Computed values

Ti2InC MAX phase by r2SCAN meta-GGA → α²F-weighted log-average phonon energy from r2SCAN 31.0 meV, λ⟨ω²⟩ (r2SCAN) 220 meV²
Sr3SiO (Pnma) by r2SCAN meta-GGA → electronic part of the relative permittivity at the r²SCAN level 11.06
Zr3O3N2 (Cmcm) by HSE06, with r2SCAN's spin-orbit correction → calculated absorber energy bandgap (E_g) in the photodiode 4.08 eV
Ag2ZnSiTe4 (I-4), temperature: 300, bands: hse06, carriers: electrons, doping: 19 by strained cells' stresses (r2SCAN+rVV10) → longitudinal elastic constant supplied to AMSET 73 GPa
Zr2CN (R-3m, No. 166) by r2SCAN meta-GGA → hyperbolic bandwidth 0.00 eV, chroma in the L*a*b* color space 24, lightness L* 53, CIELAB red–green component 24, b* component in CIE L*a*b* color space -3, smallest eigenvalue of the plasma frequency tensor 6.38 eV
PaBO4 (I41/amd, No. 141), temperature: 300 by r2SCAN meta-GGA → κ_ph ∥ c (300 K, BTE, r2SCAN) 15.03 W/mK
Nd4Zn12PbSnGe4 (Pmm2, No. 25) by r2SCAN meta-GGA → formation energy from the elements -0.41 eV atom⁻¹
HfMnNi4Ga2 (R-3m) by r2SCAN, with independent particles → k (film, λ = 193 nm) 2.02, film n at 193 nm 1.57, thickness giving an optical density (OD) of 3 at a wavelength of 193 nm 54 nm